DFT results

When LiBeGa₄As₅ (No. 82) is calculated with DFT (r2SCAN), the electron effective mass in the lightest direction is 0.14 m_e, the maximum directional electron effective mass is 0.14 m_e, the splitting between the lowest and next conduction bands at the conduction band minimum is 2.12 eV, the smallest vertical gap to the next band up among states near the conduction band edge is 1.17 eV, the energy separation between the CBM and the opposite-spin conduction band edge is 0.00 eV and the hole effective mass in the lightest direction is 0.31 m_e.
When Mg₉Zn₂GaSe₁₂ (No. 8) is calculated with DFT (r2SCAN), the electron effective mass in the lightest direction is 0.34 m_e, the maximum directional electron effective mass is 1.68 m_e, the splitting between the lowest and next conduction bands at the conduction band minimum is 0.62 eV, the smallest vertical gap to the next band up among states near the conduction band edge is 0.56 eV, the energy separation between the CBM and the opposite-spin conduction band edge is 0.00 eV and the hole effective mass in the lightest direction is 0.55 m_e.
When Mg₂₇Cd₈SnTe₃₆ (No. 115) is calculated with DFT (r2SCAN), the electron effective mass in the lightest direction is 0.22 m_e, the maximum directional electron effective mass is 0.26 m_e, the splitting between the lowest and next conduction bands at the conduction band minimum is 0.32 eV, the smallest vertical gap to the next band up among states near the conduction band edge is 0.25 eV, the energy separation between the CBM and the opposite-spin conduction band edge is 0.00 eV and the hole effective mass in the lightest direction is 1.05 m_e.
We ran DFT (r2SCAN) on Ti₁₅Sn₄WO₄₀ (No. 1) and found that its electron effective mass in the lightest direction is 1.15 m_e, its maximum directional electron effective mass is 8.38 m_e, its splitting between the lowest and next conduction bands at the conduction band minimum is 0.18 eV, its smallest vertical gap to the next band up among states near the conduction band edge is 0.06 eV, its energy separation between the CBM and the opposite-spin conduction band edge is 0.00 eV and its hole effective mass in the lightest direction is 12.97 m_e.
We ran a calculation of effective masses (r2SCAN on HSE06's structure, without spin-orbit coupling) on PbMg₄Zn₁₄Sn₃Te₂O₃₂ (No. 5) and found that its electron effective mass in the lightest direction is 0.28 m_e, its maximum directional electron effective mass is 0.30 m_e, its electron effective mass for density of states calculations is 0.29 m_e, its splitting between the lowest and next conduction bands at the conduction band minimum is 1.83 eV, its smallest vertical gap to the next band up among states near the conduction band edge is 1.71 eV and its energy separation between the CBM and the opposite-spin conduction band edge is 0.00 eV.
We ran r2SCAN+rVV10 on w-BN (No. 186) and found that its electron effective mass in the lightest direction is 0.30 m_e, its maximum directional electron effective mass is 0.50 m_e, its energy separation between the CBM and the opposite-spin conduction band edge is 0.00 eV, its minimum VB1–VB2 splitting over states near the VBM is 0.00 eV, its hole effective mass in the lightest direction is 0.81 m_e and its maximum eigenvalue of the hole effective-mass tensor is 1.25 m_e.
When Zn₁₆PbSn₇Si₈P₃₂ (No. 81) is calculated with DFT (r2SCAN), the electron effective mass in the lightest direction is 0.33 m_e, the maximum directional electron effective mass is 0.37 m_e, the splitting between the lowest and next conduction bands at the conduction band minimum is 0.37 eV, the smallest vertical gap to the next band up among states near the conduction band edge is 0.32 eV, the energy separation between the CBM and the opposite-spin conduction band edge is 0.00 eV and the hole effective mass in the lightest direction is 0.45 m_e.
We ran DFT (r2SCAN) on Zn2SnSiP4 (I-4) and found that its electron effective mass in the lightest direction is 0.39 m_e, its maximum directional electron effective mass is 0.59 m_e, its splitting between the lowest and next conduction bands at the conduction band minimum is 0.30 eV, its smallest vertical gap to the next band up among states near the conduction band edge is 0.20 eV, its energy separation between the CBM and the opposite-spin conduction band edge is 0.00 eV and its hole effective mass in the lightest direction is 0.45 m_e.
We ran DFT (r2SCAN) on IrAsS (Pca21) and found that its electron effective mass in the lightest direction is 0.65 m_e, its maximum directional electron effective mass is 0.73 m_e, its splitting between the lowest and next conduction bands at the conduction band minimum is 0.81 eV, its smallest vertical gap to the next band up among states near the conduction band edge is 0.67 eV, its energy separation between the CBM and the opposite-spin conduction band edge is 0.00 eV and its hole effective mass in the lightest direction is 0.75 m_e.
When Be₂Ga₅P₅Se₂ (No. 44) is calculated with a calculation of effective masses (r2SCAN on HSE06's structure, without spin-orbit coupling), the electron effective mass in the lightest direction is 0.38 m_e, the maximum directional electron effective mass is 0.51 m_e, the electron effective mass for density of states calculations is 0.91 m_e, the splitting between the lowest and next conduction bands at the conduction band minimum is 0.18 eV, the smallest vertical gap to the next band up among states near the conduction band edge is 0.14 eV and the energy separation between the CBM and the opposite-spin conduction band edge is 0.00 eV.
When IrSiS (No. 14) is calculated with DFT (r2SCAN), the electron effective mass in the lightest direction is 0.56 m_e, the maximum directional electron effective mass is 1.77 m_e, the splitting between the lowest and next conduction bands at the conduction band minimum is 0.43 eV, the smallest vertical gap to the next band up among states near the conduction band edge is 0.12 eV, the energy separation between the CBM and the opposite-spin conduction band edge is 0.00 eV and the hole effective mass in the lightest direction is 0.31 m_e.
We ran r2SCAN+rVV10 on SrAlSbO (No. 186) and found that its electron effective mass in the lightest direction is 0.20 m_e, its maximum directional electron effective mass is 1.12 m_e, its splitting between the lowest and next conduction bands at the conduction band minimum is 0.48 eV, its smallest vertical gap to the next band up among states near the conduction band edge is 0.25 eV, its energy separation between the CBM and the opposite-spin conduction band edge is 0.00 eV and its hole effective mass in the lightest direction is 0.39 m_e.